DFT results

We ran PET-OMAD-S (machine-learned potential) on VW3CN3 (P-6m2) and found that its shear modulus (Hill average) is 191.7 GPa, its Young's modulus (Hill average) is 487.9 GPa, its elastic constant C11 is 578.2 GPa, its elastic constant C12 is 214.8 GPa, its elastic constant C13 is 231.7 GPa and its elastic constant C33 is 725.0 GPa. When Rb2I2BrCl3 (R3m) is calculated with PET-MAD-S 1.6 (machine-learned potential), the shear modulus (Hill average) is 3.59 GPa, the Young's modulus (Hill average) is 9.77 GPa, the highest zone-centre vibration of the computed cell is 256.8 cm⁻¹, the energy of mixing from RbIBr2 and RbICl2 in the R-3m structure is 3.215 meV/atom, the Poisson's ratio (Hill average) is 0.360 and the longitudinal speed of sound in a polycrystal is 2.126 km/s. When AgCo4CuTi6 (I4/mmm) is calculated with EAM (force field) (remark: doubtful: it relaxed to a cell whose proportions differ from the given one's by over 8%), the shear modulus (Hill average) is 37.63 GPa, the Young's modulus (Hill average) is 102.2 GPa, the highest zone-centre vibration of the computed cell is 312.8 cm⁻¹, the energy of mixing from Ti3Co2Cu and Ti3Co2Ag in the P4/mmm structure is 15.83 meV/atom, the Poisson's ratio (Hill average) is 0.358 and the longitudinal speed of sound in a polycrystal is 5.141 km/s. When Ge7S2Se2Te3 (R-3m) is calculated with PBEsol, the shear modulus (Hill average) is 46.86 GPa, the Young's modulus (Hill average) is 112.5 GPa, the elastic constant C11 is 120.8 GPa, the elastic constant C12 is 28.00 GPa, the elastic constant C13 is 41.35 GPa and the elastic constant C33 is 101.3 GPa. We ran PET-OMat-S (machine-learned potential) on AsMg2PSr (P3m1) and found that its shear modulus (Hill average) is 36.98 GPa, its Young's modulus (Hill average) is 89.04 GPa, its elastic constant C11 is 99.75 GPa, its elastic constant C12 is 29.59 GPa, its elastic constant C13 is 26.64 GPa and its elastic constant C33 is 87.10 GPa. When AuBaGaLa (F-43m) is calculated with PET-OMat-S (machine-learned potential), the shear modulus (Hill average) is 11.73 GPa, the Young's modulus (Hill average) is 32.22 GPa, the elastic constant C11 is 54.66 GPa, the elastic constant C12 is 36.44 GPa, the elastic constant C44 is 13.89 GPa and the Poisson's ratio (Hill average) is 0.374. When Cd2HgZn3S6 (P3m1) is calculated with PET-MAD-S 1.6+D3(BJ) (machine-learned potential), the shear modulus (Hill average) is 20.66 GPa, the Young's modulus (Hill average) is 56.21 GPa, the elastic constant C11 is 92.51 GPa, the elastic constant C12 is 52.87 GPa, the elastic constant C13 is 47.94 GPa and the elastic constant C33 is 123.4 GPa. When CaO5Zn4 (I4/mmm) is calculated with MACE-MPA-0 (machine-learned potential), the shear modulus (Hill average) is 61.58 GPa, the Young's modulus (Hill average) is 161.1 GPa, the elastic constant C11 is 209.6 GPa, the elastic constant C12 is 73.02 GPa, the elastic constant C13 is 116.9 GPa and the elastic constant C33 is 250.8 GPa. We ran PBEsol on ordered Mg0.2Hg0.8Se0.6Te0.4 (R3m) and found that its shear modulus (Hill average) is 13.25 GPa, its Young's modulus (Hill average) is 36.20 GPa, its elastic constant C11 is 69.11 GPa, its elastic constant C12 is 37.88 GPa, its elastic constant C13 is 30.70 GPa and its elastic constant C33 is 69.43 GPa. We ran MACE-MPA-0 (machine-learned potential) on TiW2Pt2Al3 (P4mm) and found that its shear modulus (Hill average) is 33.49 GPa, its Young's modulus (Hill average) is 94.80 GPa, its elastic constant C11 is 183.1 GPa, its elastic constant C12 is 178.9 GPa, its elastic constant C13 is 168.1 GPa and its elastic constant C33 is 338.6 GPa. We ran PET-OMat-S (machine-learned potential) on AgAuIr2Sn8 (I4/mmm) and found that its shear modulus (Hill average) is 14.64 GPa, its Young's modulus (Hill average) is 41.20 GPa, its highest zone-centre vibration of the computed cell is 160.3 cm⁻¹, its energy of mixing from IrAuSn4 and IrAgSn4 in the P4/mmm structure is 1.636 meV/atom, its Poisson's ratio (Hill average) is 0.406 and its longitudinal speed of sound in a polycrystal is 3.134 km/s. When AlAs3B2InP (Cm) is calculated with MACE-MPA-0+D3(BJ) (machine-learned potential), the shear modulus (Hill average) is 29.11 GPa, the Young's modulus (Hill average) is 77.73 GPa, the highest zone-centre vibration of the computed cell is 449.9 cm⁻¹, the Poisson's ratio (Hill average) is 0.335, the Vickers hardness (empirical estimate) is 4.396 GPa and the longitudinal speed of sound in a polycrystal is 4.988 km/s. When In3PAsSb (C222) is calculated with PBEsol, the shear modulus (Hill average) is 25.14 GPa, the Young's modulus (Hill average) is 65.20 GPa, the Poisson's ratio (Hill average) is 0.296, the Vickers hardness (empirical estimate) is 3.796 GPa, the longitudinal speed of sound in a polycrystal is 4.006 km/s and the transverse speed of sound in a polycrystal is 2.154 km/s. When Ta2TiW5 (I4/mmm) is calculated with PET-OMat-S (machine-learned potential), the shear modulus (Hill average) is 66.69 GPa, the Young's modulus (Hill average) is 182.9 GPa, the elastic constant C11 is 340.8 GPa, the elastic constant C12 is 185.8 GPa, the elastic constant C13 is 184.9 GPa and the elastic constant C33 is 339.0 GPa. When AlCdInO4 (Imma) is calculated with PBEsol, the shear modulus (Hill average) is 59.21 GPa, the Young's modulus (Hill average) is 157.6 GPa, the Poisson's ratio (Hill average) is 0.331, the longitudinal speed of sound in a polycrystal is 6.124 km/s and the transverse speed of sound in a polycrystal is 3.078 km/s. When AlTlSb2 (I-42d) is calculated with PBEsol, the shear modulus (Hill average) is 21.69 GPa, the Young's modulus (Hill average) is 55.85 GPa, the elastic constant C11 is 62.90 GPa, the elastic constant C12 is 33.57 GPa, the elastic constant C13 is 34.34 GPa and the elastic constant C33 is 63.73 GPa. When Mg3Se2Te (Imm2) is calculated with PET-MAD-S 1.6 (machine-learned potential), the shear modulus (Hill average) is 15.97 GPa, the Young's modulus (Hill average) is 42.68 GPa, the Poisson's ratio (Hill average) is 0.336, the longitudinal speed of sound in a polycrystal is 4.320 km/s, the transverse speed of sound in a polycrystal is 2.148 km/s and the elastic Debye temperature is 234.5 K. When ordered Cs3AuI1.5Br0.5 (C2) is calculated with PBEsol, the shear modulus (Hill average) is 4.64 GPa, the Young's modulus (Hill average) is 12.07 GPa, the highest zone-centre vibration of the computed cell is 79.02 cm⁻¹, the energy of mixing from Cs3AuI2 and Cs3AuBr2 in the Immm structure is 2.182 meV/atom, the Poisson's ratio (Hill average) is 0.300 and the longitudinal speed of sound in a polycrystal is 1.899 km/s. When AlSiTa4 (I422) is calculated with PET-MAD-S 1.6 (machine-learned potential), the shear modulus (Hill average) is 102.0 GPa, the Young's modulus (Hill average) is 256.3 GPa, the elastic constant C11 is 286.3 GPa, the elastic constant C12 is 130.8 GPa, the elastic constant C13 is 108.2 GPa and the elastic constant C33 is 310.9 GPa. We ran PET-OMAD-S (machine-learned potential) on Ag3NbSe2Te2 (Cmm2) and found that its shear modulus (Hill average) is 11.75 GPa, its Young's modulus (Hill average) is 30.41 GPa, its Poisson's ratio (Hill average) is 0.294, its longitudinal speed of sound in a polycrystal is 2.637 km/s, its transverse speed of sound in a polycrystal is 1.423 km/s and its elastic Debye temperature is 152.7 K. We ran MACE-MPA-0 (machine-learned potential) on Zn4SnSb (P4/mmm) and found that its shear modulus (Hill average) is 10.99 GPa, its Young's modulus (Hill average) is 30.85 GPa, its elastic constant C11 is 66.59 GPa, its elastic constant C12 is 57.37 GPa, its elastic constant C13 is 42.30 GPa and its elastic constant C33 is 67.97 GPa. We ran PBEsol on AsC2SnZr4 (P-6m2) and found that its shear modulus (Hill average) is 97.53 GPa, its Young's modulus (Hill average) is 241.3 GPa, its elastic constant C11 is 262.8 GPa, its elastic constant C12 is 82.77 GPa, its elastic constant C13 is 102.9 GPa and its elastic constant C33 is 277.7 GPa. When ordered AuSeBr0.25Cl0.75 (P1) is calculated with PET-OMAD-S+D3(BJ) (machine-learned potential), the shear modulus (Hill average) is 10.07 GPa, the Young's modulus (Hill average) is 26.90 GPa, the highest zone-centre vibration of the computed cell is 340.4 cm⁻¹, the energy of mixing from AuSeCl and AuSeBr in the P-1 structure is 0.924 meV/atom, the Poisson's ratio (Hill average) is 0.336 and the longitudinal speed of sound in a polycrystal is 2.352 km/s. When TiGe3C4 (P3m1) is calculated with PET-MAD-S 1.6 (machine-learned potential), the shear modulus (Hill average) is 108.3 GPa, the Young's modulus (Hill average) is 266.2 GPa, the elastic constant C11 is 346.2 GPa, the elastic constant C12 is 91.69 GPa, the elastic constant C13 is 56.17 GPa and the elastic constant C33 is 370.5 GPa.